First-principles data

With hybrid DFT (HSE06), we obtain for Ti replacing Sn in tetragonal rutile tin(IV) oxide (charge +1, spin 1/2, about C2v symmetry, nucleus: O with 1 Ti at 1.97 Å and 2 Sn at 2.09 Å, 2.79 Å from the atom with the most spin, mean of 4 alike) a smallest-magnitude principal value of the ¹⁷O hyperfine tensor of 0.87 MHz, a ¹⁷O A-tensor eigenvalue of intermediate magnitude of 0.98 MHz, a principal component of A(¹⁷O) with the largest absolute value of -11.5 MHz and a core contribution to the ¹⁷O Fermi contact term of 3.31 MHz.

With hybrid DFT (HSE06), we obtain for F replacing O neighboring a Si vacancy in quartz (silicon(IV) oxide) in P3_221 (charge -2, spin 1/2, about C1 symmetry, nucleus: O with 2 Si at 1.61 to 1.65 Å, 2.64 Å from the atom with the most spin) (remark: HSE06, which gave the structure, may spread the hole too far) a smallest-magnitude principal value of the ¹⁷O hyperfine tensor of -11.2 MHz, a ¹⁷O A-tensor eigenvalue of intermediate magnitude of -11.4 MHz, a principal component of A(¹⁷O) with the largest absolute value of -18.7 MHz and a core contribution to the ¹⁷O Fermi contact term of 1.54 MHz.

With hybrid DFT (HSE06), we obtain for Co replacing Hf in monoclinic hafnium(IV) oxide (charge -2, spin 3/2, about C1 symmetry, nucleus: O with 3 Hf at 2.10 to 2.19 Å and 1 Co at 2.22 Å, 2.22 Å from the atom with the most spin) a smallest-magnitude principal value of the ¹⁷O hyperfine tensor of -7.56 MHz, a ¹⁷O A-tensor eigenvalue of intermediate magnitude of -7.63 MHz, a principal component of A(¹⁷O) with the largest absolute value of -13.7 MHz and a core contribution to the ¹⁷O Fermi contact term of 0.92 MHz.

Calculations on Cr replacing In in cubic diindium trioxide (charge 0, spin 3/2, on the In site with 6 O at a mean 2.18 Å, about S6 symmetry, nucleus: O with 4 In at 2.13 to 2.22 Å, 4.02 Å from the atom with the most spin, mean of 6 alike) with hybrid DFT (HSE06) yield a smallest-magnitude principal value of the ¹⁷O hyperfine tensor of -0.04 MHz, a ¹⁷O A-tensor eigenvalue of intermediate magnitude of -0.09 MHz, a principal component of A(¹⁷O) with the largest absolute value of -0.58 MHz and a core contribution to the ¹⁷O Fermi contact term of -0.01 MHz.

With hybrid DFT (HSE06), we obtain for a Si vacancy in zircon-type hafnium(IV) silicate (charge 0, spin 1, about C1 symmetry, nucleus: O with 1 O at 1.21 Å, part of the defect and with the most spin) (remark: a lower, rearranged state exists; the state is in doubt) a smallest-magnitude principal value of the ¹⁷O hyperfine tensor of 56.1 MHz, a ¹⁷O A-tensor eigenvalue of intermediate magnitude of -94.3 MHz, a principal component of A(¹⁷O) with the largest absolute value of -102 MHz and a core contribution to the ¹⁷O Fermi contact term of 83.9 MHz.

With hybrid DFT (HSE06), we obtain for N on O's site in rutile GeO2 in P42/mnm (charge +2, spin 1/2, about C1 symmetry, nucleus: O with 3 Ge at 1.89 to 1.92 Å, 2.34 Å from the atom with the most spin) (remark: this charge is never the stable one) a smallest-magnitude principal value of the ¹⁷O hyperfine tensor of 2.21 MHz, a ¹⁷O A-tensor eigenvalue of intermediate magnitude of 3.75 MHz, a principal component of A(¹⁷O) with the largest absolute value of -41.6 MHz and a core contribution to the ¹⁷O Fermi contact term of 12.0 MHz.

With hybrid DFT (HSE06), we obtain for Li replacing Zn neighboring N replacing O in indium gallium zinc oxide in P2/m (Ga and Zn ordered in rows, charge +1, spin 1/2, on the O site with 2 Ga and 2 Zn at a mean 2.03 Å, about C1 symmetry, nucleus: O with 1 N at 1.35 Å and 1 In at 2.16 Å, 1.35 Å from the atom with the most spin) (remark: this charge is never the stable one) a smallest-magnitude principal value of the ¹⁷O hyperfine tensor of 26.1 MHz, a ¹⁷O A-tensor eigenvalue of intermediate magnitude of 28.9 MHz, a principal component of A(¹⁷O) with the largest absolute value of -162 MHz and a core contribution to the ¹⁷O Fermi contact term of 52.5 MHz.

Calculations on a vacancy of N next to interstitial H in Si2N2O in Cmc21 (charge +1, spin 1/2, about C1 symmetry, nucleus: O with 2 Si at 1.60 to 1.66 Å, 1.6 Å from the atom with the most spin) with hybrid DFT (HSE06) (remark: this charge is never the stable one) yield a smallest-magnitude principal value of the ¹⁷O hyperfine tensor of -48.4 MHz, a ¹⁷O A-tensor eigenvalue of intermediate magnitude of -49.1 MHz, a principal component of A(¹⁷O) with the largest absolute value of -62.8 MHz and a core contribution to the ¹⁷O Fermi contact term of 2.57 MHz.